According to r2SCAN+rVV10, In4MgON4 (Cmc2_1) has a mass density of 6.22 g/cm³, a formation energy ΔEcp relative to the most competing phases of 100 meV atom⁻¹ and an energy of cohesion of 4.07 eV per atom.
At the r2SCAN meta-GGA level, L10-ordered IrMn shows a mass density of 15.13 g/cm³, a formation energy ΔEcp relative to the most competing phases of -132 meV atom⁻¹, an energy of cohesion of 5.63 eV per atom and an electronic density of states at the Fermi level N(EF) of 0.47 per eV per atom.